Crystal & Space group & Method & Result & experiment \\
\hline
PtCeSi & I4_1md & HSE06 & calculated bandgap energy 0.00 eV & band gap = 0 eV (a metal, no gap) \\
InPd7As2 & I4/mmm & r2SCAN & n(Pd 4d) per atom summed over filled states 9.2; mean energy of the filled palladium 4d states measured from the Fermi level -3.19 eV; n(In 5s) per atom summed over filled states 1.2; mean energy of the filled indium 5s states measured from the Fermi level -6.16 eV; n(In 5p) per atom summed over filled states 2.0; mean energy of the filled indium 5p states measured from the Fermi level -3.73 eV & - \\
Au3CuCa3 & C2/m & r2SCAN & mean Bader basin volume V_Bader of Ca 14.6 Å^3; mean Bader basin volume V_Bader of Cu 18.3 Å^3; mean Bader basin volume V_Bader of Au 33.6 Å^3 & - \\
La5Pd2Bi & I4/mcm & r2SCAN & g(EF) 0.92 per eV per atom & - \\
Sn2Ta & Fddd & r2SCAN & shear modulus of elasticity 53.0 GPa; E-modulus 137 GPa; Poisson ratio 0.30; crystal density 10.4 g/cm³; B 111 GPa; universal anisotropy factor AU 0.28 & - \\
RuNiF5 & C2/c & r2SCAN+U & volume 13.7 Å³/atom & - \\
Ca2CuAu3Zn4 & P-4m2 & r2SCAN & free-carrier plasma frequency 5.41 eV; rms band velocity at the Fermi level 7.20 ×10⁵ m/s; electrical resistivity times electron MFP 13.2 ×10⁻¹⁶ Ω m²; smallest intraband plasma frequency 4.34 eV; maximum plasma frequency 5.88 eV; product of resistivity and electron mean free path along the most favourable axis 11.2 ×10⁻¹⁶ Ω m² & - \\
Sn2V4Nb3 & P-3m1 & r2SCAN & elastic stiffness constant C11 259 GPa; elastic stiffness constant C12 105 GPa; elastic stiffness constant C13 73.7 GPa; elastic stiffness constant C33 276 GPa; elastic stiffness constant C44 62.5 GPa; elastic stiffness constant C14 -19.7 GPa & - \\
MnMoSe4 & P-6m2 & r2SCAN+rVV10 & elastic stiffness constant C11 139 GPa; elastic stiffness constant C12 34.6 GPa; elastic stiffness constant C13 12.5 GPa; elastic stiffness constant C33 43.0 GPa; elastic stiffness constant C44 11.3 GPa & - \\
Mn3MgCl8 & R-3m & r2SCAN+U+rVV10 shifted to the HSE06 gap & real part of the refractive index at 589 nm with the electric field perpendicular to c 1.83; refractive index along the c axis at 589 nm 1.79 & - \\
CaPt2Ge2 & P4/nmm & r2SCAN & g(EF) 0.41 per eV per atom & - \\
GaTi3 & Pmmn & r2SCAN & magnetization M 0.00 μB/atom & - \\